DFT results

crystal & space group & theory & superconducting temperature by anisotropic Eliashberg theory [K] \\
\hline
lanthanum germanide La$_3$Ge & Pm$\bar{3}$m, cubic & anisotropic Eliashberg theory in PBEsol & 10.3 \\